DFT results

(111)-oriented Rh<sub>3</sub>CdB surface [Pm-3m, #221]; DFT-r2SCAN; work function 5.09 eV